| Crystal | Space group | Theory | Result |
|---|---|---|---|
| tetragonal Zn₃SnSeTe₃ | P4/mmm, tetragonal | r2SCAN meta-GGA | crystallographic density Dx 6.495 g cm⁻³; mean nearest-neighbour distance 2.707 Å; lattice parameter along the a axis 4.145 Å; c 11.56 Å; mean distance between the zinc site and the 6 closest atoms 2.898 Å |
| CsRb3Se2 | P-4m2 | HSE06 hybrid DFT | crystallographic density Dx 3.331 g cm⁻³; mean nearest-neighbour distance 3.528 Å; lattice parameter along the a axis 5.778 Å; c 8.172 Å; mean distance between the selenium site and the 8 closest atoms 3.539 Å |